r2SCAN+D3(BJ) predicts that a two-dimensional (2D) nanosheet of ordered SnS0.5Se1.5 [Cm] (1-layer) has a cleavage energy of 0.29 J/m2.
DFT (PBEsol) gives a neutral Co vacancy in CoIn2O4 [Fd-3m] (28-atom cell) a density of states within about 0.4 eV of the Fermi level of 0.284 states/eV per atom, a spin polarisation near the Fermi level of -98.25 %, a net spin moment of the cell of 11 μB and a largest spin moment on one atom of 2.757 μB.
DFT (PBEsol) gives a (110)-oriented surface of CsCl-type zirconium cobalt (slab thickness = 11.1 Å) (remark: not the ground state) a work function of 3.84 eV.
r2SCAN meta-GGA gives HfTi3Zn8 [P3m1] a density of states within about 0.4 eV of the Fermi level of 0.435 states/eV per atom, a spin polarisation near the Fermi level of -5.98 % and a largest spin moment on one atom of 1.427 μB.
r2SCAN meta-GGA predicts that Zn2GaNO2 [Cmc21] has a mean electron effective mass of 0.18 m_e.
r2SCAN meta-GGA predicts that Si substituting for Ni in Ni3In [Pm-3m] (1 in 24) has a density of states within about 0.4 eV of the Fermi level of 0.799 states/eV per atom, a spin polarisation near the Fermi level of -28.26 % and a largest spin moment on one atom of 0.408 μB.
DFT (PBEsol) predicts that a (100)-oriented surface of AuV8 [I4/mmm] (slab thickness = 8.9 Å) has a work function of 3.83 eV.
r2SCAN meta-GGA gives a (11-20)-oriented surface of BiSnIn2Au [P3m1] (slab thickness = 9.0 Å) a surface energy of 0.50 J/m2.
HSE06 hybrid DFT predicts that Al3Sc2Si2 [C2/m] has a formation energy of -0.56 eV/atom.
HSE06 hybrid DFT predicts that Ga substituting for Ge (site 2 of 2) in HfGe3O8 [C2/m] (1 in 9) (remark: doubtful: it includes the strain energy of another functional's geometry) has a substitution energy of 1.99 eV.
HSE06 hybrid DFT predicts that a (100)-oriented surface of BiAu4Pd4 [I4/mmm] (slab thickness = 8.7 Å) (remark: doubtful: it includes the strain energy of another functional's geometry) has a surface energy of 1.16 J/m2.
HSEsol predicts that a (010)-oriented surface of Fe5Si [Cmmm] (slab thickness = 5.9 Å) (remark: doubtful: it includes the strain energy of another functional's geometry) has a surface energy of 2.88 J/m2.